Tricarbonyl(1,3-cyclohexadiene)ruthenium adsorbed on a full inhibitor layer of acetic acid (bound by AcOH + OH* → C2H3O2* + H2O; 3.4 per nm²), less one molecule per cell, on OH-terminated amorphous SiO2 (4.1 OH nm⁻²) (1.45 nm² supercell) was studied in r²SCAN+rVV10 (remark: one patch of a glass that a learned potential made; the slab has a lower form), where its shortest distance from the molecule's O to an inhibitor's C equals 2.80 Å, its height of the precursor's Ru above the undisturbed layer's top heavy atom equals 0.1 Å and its net Bader charge of the adsorbed molecule equals 0.00 e.